RbNb4Br11 [Pmma, no. 51] by r2SCAN+rVV10 -> electrons per atom (filled shells, Rb 4p) 6.0, band centre from the valence band top (filled shells, Rb 4p) -11.70 eV, electrons per atom (filled shells, Nb 4d) 4.0, band centre from the valence band top (filled shells, Nb 4d) -2.81 eV, electrons per atom (filled shells, Br 4p) 5.3, band centre from the valence band top (filled shells, Br 4p) -4.22 eV
BaAgAu2Ga [I-4m2, no. 119] by r²SCAN -> electrons per atom (filled shells, Ga 4s) 1.6, band centre from the Fermi level (filled shells, Ga 4s) -5.84 eV, electrons per atom (filled shells, Ga 4p) 2.4, band centre from the Fermi level (filled shells, Ga 4p) -2.87 eV
Sr2TmMoO6 [C2/m] by r2SCAN+U -> electron density of states mass 2.3 m_e, effective density of conduction states at 300 K 9e+19 per cm³, distance to the next conduction band of its spin 0.14 eV, hole mass 6.5 m_e, hole density of states mass 12 m_e, effective density of valence states at 300 K 1e+21 per cm³
BaIrH5 [Pna21] by r²SCAN -> electrons per atom (filled shells, Ba 5p) 6.0, band centre from the valence band top (filled shells, Ba 5p) -11.79 eV, electrons per atom (filled shells, Ir 5d) 8.1, band centre from the valence band top (filled shells, Ir 5d) -1.62 eV, electrons per atom (filled shells, H 1s) 1.3, band centre from the valence band top (filled shells, H 1s) -3.22 eV
Ca2CoPdN [P4/mmm, no. 123] by r²SCAN -> mean Bader charge (Ca) 1.38 e, mean Bader charge (Co) 0.19 e, mean Bader charge (Pd) -1.37 e, mean Bader charge (N) -1.58 e
La4AlGe [F-43m] by r²SCAN -> formation energy -0.45 eV per atom
Ag2O [Ibam, no. 72] by r2SCAN shifted to the HSE06 gap -> calculated onset above band gap 0.50 eV, onset of direct absorption at 10 per μm 1.84 eV, direct absorption at 589 nm 12 per μm, efficiency of an ideal solar cell 0.5 μm thick by direct absorption 18.2 %
Y2Pt3CuAl4 [P-4m2, no. 115] by r²SCAN -> volume 18.1 Å³ per atom
Co2Sc2O7 [I41/a] by r2SCAN+U -> bulk modulus 229 GPa
LaNiPdGa2 [P4/nmm] by r²SCAN -> volume 18.6 Å³ per atom
Na3CrPu3S8 [R-3m, no. 166] by r²SCAN -> magnetisation 0.55 T, spin polarisation at Fermi level 100 %
Y2Al2Ge3 [C2/m, no. 12] by r²SCAN -> elastic constant (C46) 14.4 GPa